Computed values

- Al1 Cr2 Mn3 in P4/mmm, biaxial ε_∥ = +1.5%, (001) plane: HSE06 (remark: without LO-TO splitting) highest-frequency Γ mode without LO–TO splitting 437 cm⁻¹
- Au1 Ca2 P1 in Fm-3m: r2SCAN E_f -1.04 eV per atom